Calculated properties

| Compound | System | Theory | Remark | Result |
|---|---|---|---|---|
| α-cristobalite SiO2(101) with 4.9 single Si-OH groups per nm² | reaction O-Si(SiCl3)Cl2* + H → O-Si(SiCl3)Cl* + HCl (ligand's removal by a hydrogen atom; following O-H* + Si2Cl6 → O-Si(SiCl3)Cl2* + HCl; the grafted Si is bonded to one O of the surface; SiCl3 = trichlorosilyl), in-plane supercell area 1.63 nm² | r2SCAN+rVV10 | not checked against measurements | energy barrier measured from the adsorbed state 0.51 eV; E_TS − E(separated reactants) 0.47 eV; ΔE‡_rev (adsorbed products) 0.60 eV; energetic span δE, max(E_j − E_i) with state j after state i, desorption included 0.51 eV |
| β-Si3N4(0001) surface with 6.0 NH2/nm² and 6.0 NH/nm² | reaction Hf-N-H* + TaCl5 → Hf-N-TaCl4* + HCl (next cycle's ligand exchange; following N-H* + HfCl4 → N-HfCl3* + HCl and then N-HfCl3* + NH3 → N-HfCl2(NH2)* + HCl and then N-HfCl2(NH2)* + NH3 → N-HfCl(NH2)2* + HCl and then N-HfCl(NH2)2* + NH3 → N-Hf(NH2)3* + HCl; the grafted Hf is bonded to one N and two NH2 of the surface), in-plane supercell area 1.50 nm² | ωB97M-V//r2SCAN+rVV10 | r2SCAN+rVV10 missed its lab check on barriers; a higher saddle may lie on the way; other bonds change too | energy barrier measured from the adsorbed state 0.81 eV; energetic span δE, max(E_j − E_i) with state j after state i, desorption included 1.70 eV |
| H-terminated Si(100)-(2×1), one H per dimer atom | etch step (*Si)2Si(OH)2 + H2O(g) + H2O(g) → (*Si)Si(OH)3 + *SiH + H2O(g) (H2O breaking the Si-Si back bond, with a second H2O as the proton's relay; once the site has reacted with 1 H2O), 1.18 nm² slab cell | HSE06-D3(BJ)//r2SCAN+rVV10 | r2SCAN+rVV10 missed its lab check on barriers | energy barrier from the adsorbed state 1.47 eV; E_TS − E_separated reactants 0.46 eV; barrier for the reverse step, starting from the adsorbed products 1.42 eV |
| amorphous Ta2O5 with 4.7 OH nm⁻² after the reaction O-H* + MoF6 → O-MoF5* + HF | reaction MoF5* + H2 → MoHF4* + HF, in-plane cell area 1.27 nm² | rev-vdW-DF2//r2SCAN+rVV10 | not checked against measurements; a lower path may exist; one patch of a glass that a learned potential made; the precursor's own reaction is doubtful; the slab has a lower form | reaction barrier from the adsorbed state 1.45 eV; energy of the transition state with respect to the separated reactants 1.36 eV |